Simulation summary

YNi3ZnAl (P2/m) by BLYP -> V/N 15.2 Å³/atom